{"compound": "amorphous phase of InGaZnO4 (3 K/ps quench)", "system": "O atom (bonded to 3 Ga and 1 Zn; 3.21 Å from the defect) at an O vacancy (charge 0; the missing O was bonded to 1 Ga and 3 Zn; nearest metals Ga at 1.6 Å, Zn at 1.8 Å, Zn at 1.8 Å, Zn at 3.1 Å and Ga at 3.4 Å)", "method": "LAK on r2SCAN geometries", "remark": "such values missed their lab check; a learned potential made the glass", "¹⁷O quadrupolar coupling constant C_Q [MHz]": -3.65}
{"compound": "amorphous oxide with a metal composition of In:Ga:Zn = 1:2:1", "system": "O atom (of a hydroxyl; neighbours Ga at 1.93 Å (which has 5 O), In at 2.33 Å (4 O); H at 0.975 Å; 0.98 Å from the defect) at interstitial H (charge -1; as a hydroxyl; nearest metals Ga at 2.5 Å, Ga at 2.6 Å, Zn at 2.6 Å, In at 2.8 Å and Ga at 2.8 Å)", "method": "HSE06 on r2SCAN geometries", "remark": "such values missed their lab check; a learned potential made the glass; it may ionize in a larger cell; metals trap two of the electrons, and in HSE06 such forms are almost never as stable as charge +1", "¹⁷O quadrupolar coupling constant C_Q [MHz]": -6.32, "asymmetry parameter η of the electric field gradient tensor": 0.54}
{"compound": "amorphous oxide with a metal composition of In:Ga:Zn = 2:1:2", "system": "O atom (bonded to 1 In, 1 Ga and 1 Zn; 3.50 Å from the defect) at an O vacancy holding two H (charge 0; as two H on metals; the missing O was bonded to 2 In and 2 Zn; nearest metals In at 2.2 Å, In at 2.2 Å, Zn at 2.6 Å, Zn at 3.1 Å and In at 3.7 Å)", "method": "r2SCAN", "remark": "such values missed their lab check; a learned potential made the glass", "¹⁷O quadrupolar coupling constant C_Q [MHz]": 4.12, "asymmetry parameter η of the electric field gradient tensor": 0.39}
{"compound": "amorphous oxide with a metal composition of In:Ga:Zn = 1:1:2", "system": "O atom (bonded to 1 In, 1 Ga and 1 Zn at 1.82 to 2.17 Å), quenched, defect-free, sample ID 1", "method": "r2SCAN with semicore states", "remark": "such values missed their lab check; a learned potential made the glass", "¹⁷O quadrupolar coupling constant C_Q [MHz]": 5.43}
{"compound": "amorphous In-Ga-Zn oxide (In:Ga:Zn = 2:1:1)", "system": "O atom (bonded to 3 In; 3.95 Å from the defect) at an O vacancy holding one H (charge +1; as H on metal; the missing O was bonded to 4 In; nearest metals In at 2.0 Å, In at 2.3 Å, In at 2.5 Å, In at 2.7 Å and In at 3.6 Å)", "method": "r2SCAN", "remark": "such values missed their lab check; a learned potential made the glass", "¹⁷O quadrupolar coupling constant C_Q [MHz]": -5.13, "asymmetry parameter η of the electric field gradient tensor": 0.80}
{"compound": "amorphous In-Zn-O with In:Zn = 1:1", "system": "O atom (bonded to 2 In and 1 Zn; 2.81 Å from the defect) at interstitial H (charge -1; as H on metal; nearest metals Zn at 1.7 Å, In at 1.9 Å, Zn at 2.5 Å, Zn at 3.2 Å and In at 3.3 Å)", "method": "LAK on r2SCAN geometries", "remark": "such values missed their lab check; a learned potential made the glass; usually not the lowest form at this charge", "¹⁷O quadrupolar coupling constant C_Q [MHz]": 4.51}
{"compound": "amorphous In-Ga oxide (In:Ga = 3:1)", "system": "O atom (bonded to 3 In and 1 Ga; 2.82 Å from the defect) at an O vacancy (charge 0; the missing O was bonded to 3 In and 1 Ga; nearest metals In at 1.9 Å, In at 2.2 Å, In at 2.5 Å, Ga at 3.1 Å and Ga at 3.5 Å)", "method": "HSE06 on r2SCAN geometries", "remark": "such values missed their lab check; a learned potential made the glass; it may ionize in a larger cell; includes a lasting rearrangement of the glass", "¹⁷O quadrupolar coupling constant C_Q [MHz]": -2.83}
{"compound": "amorphous oxide with a metal composition of In:Ga:Zn = 3:1:2", "system": "O atom (bonded to 2 In and 1 Ga; 3.00 Å from the defect) at interstitial H (charge +1; as a hydroxyl; nearest metals Zn at 2.3 Å, Zn at 2.3 Å, In at 2.6 Å, In at 2.9 Å and In at 3.0 Å)", "method": "HSE06 on r2SCAN geometries", "remark": "such values missed their lab check; a learned potential made the glass", "¹⁷O quadrupolar coupling constant C_Q [MHz]": 5.06}
{"compound": "a-Ga2O3", "system": "O atom (bonded to 3 Ga; 2.57 Å from the defect) at an O vacancy holding one H (charge -1; as H on metal; the missing O was bonded to 3 Ga; nearest metals Ga at 1.6 Å, Ga at 1.9 Å, Ga at 2.4 Å, Ga at 3.2 Å and Ga at 3.5 Å)", "method": "HSE06 on r2SCAN geometries", "remark": "such values missed their lab check; a learned potential made the glass; metals trap two of the electrons, and in HSE06 such forms are almost never as stable as charge +1", "¹⁷O quadrupolar coupling constant C_Q [MHz]": 4.86}
{"compound": "amorphous In-Ga-O with In:Ga = 2:1", "system": "O atom (bonded to 1 In and 2 Ga; 1.70 Å from the defect) at interstitial H (charge -1; as a hydroxyl; nearest metals Ga at 2.4 Å, In at 2.4 Å, Ga at 2.4 Å, In at 2.7 Å and Ga at 2.7 Å)", "method": "r2SCAN", "remark": "such values missed their lab check; a learned potential made the glass; the structure isn't a minimum in HSE06; metals trap two of the electrons, and in HSE06 such forms are almost never as stable as charge +1", "¹⁷O quadrupolar coupling constant C_Q [MHz]": -3.82, "asymmetry parameter η of the electric field gradient tensor": 0.79}
{"compound": "amorphous In-Zn-O with In:Zn = 1:3", "system": "O atom (bonded to 1 In and 3 Zn; 3.16 Å from the defect) at an O vacancy (charge 0; the missing O was bonded to 1 In and 3 Zn; nearest metals Zn at 1.4 Å, Zn at 1.8 Å, In at 2.0 Å, Zn at 2.5 Å and Zn at 3.1 Å)", "method": "r2SCAN", "remark": "such values missed their lab check; a learned potential made the glass; the structure isn't a minimum in HSE06", "¹⁷O quadrupolar coupling constant C_Q [MHz]": 2.72, "asymmetry parameter η of the electric field gradient tensor": 0.64}
{"compound": "amorphous oxide with a metal composition of In:Ga:Zn = 5:1:6", "system": "O atom (bonded to 2 In and 1 Zn; to 2 In and 2 Zn without the defect; 2.94 Å from the defect) at interstitial H (charge -1; as H on metal; nearest metals Zn at 1.6 Å, Zn at 1.7 Å, In at 2.7 Å, In at 3.4 Å and Ga at 3.6 Å)", "method": "HSE06 on r2SCAN geometries", "remark": "such values missed their lab check; a learned potential made the glass; usually not the lowest form at this charge; includes a lasting rearrangement of the glass", "¹⁷O quadrupolar coupling constant C_Q [MHz]": 4.75}
{"compound": "amorphous oxide with a metal composition of In:Ga:Zn = 5:1:3", "system": "O atom (bonded to 3 In and 1 Zn at 2.01 to 2.22 Å), quenched, defect-free, sample ID 3", "method": "HSE06 on r2SCAN geometries", "remark": "such values missed their lab check; a learned potential made the glass", "¹⁷O quadrupolar coupling constant C_Q [MHz]": 1.77}
{"compound": "amorphous oxide with a metal composition of In:Ga:Zn = 2:2:1", "system": "O atom (bonded to 1 In and 2 Ga at 1.88 to 2.12 Å), quenched, defect-free, sample ID 7", "method": "LAK on r2SCAN geometries", "remark": "such values missed their lab check; a learned potential made the glass", "¹⁷O quadrupolar coupling constant C_Q [MHz]": 4.95}
{"compound": "amorphous Ga-Zn oxide (Ga:Zn = 2:1)", "system": "O atom (bonded to 4 Ga at 1.89 to 2.18 Å), defect-free, quenched sample 2", "method": "r2SCAN", "remark": "such values missed their lab check; a learned potential made the glass", "¹⁷O quadrupolar coupling constant C_Q [MHz]": 3.41, "asymmetry parameter η of the electric field gradient tensor": 0.52}
{"compound": "amorphous oxide with a metal composition of In:Ga:Zn = 10:1:1", "system": "O atom (bonded to 3 In and 1 Zn; 3.37 Å from the defect) at an O vacancy (charge +2; the missing O was bonded to 3 In and 1 Zn; nearest metals In at 2.5 Å, In at 2.5 Å, In at 2.6 Å, Zn at 2.7 Å and In at 3.3 Å)", "method": "r2SCAN", "remark": "such values missed their lab check; a learned potential made the glass", "¹⁷O quadrupolar coupling constant C_Q [MHz]": -1.98, "asymmetry parameter η of the electric field gradient tensor": 0.23}